Calculations on Au4SnSb (gold tin antimonide) (P4mm) with DFT (r2SCAN) (remark: without LO-TO splitting) yield a top optical phonon of 152 cm⁻¹.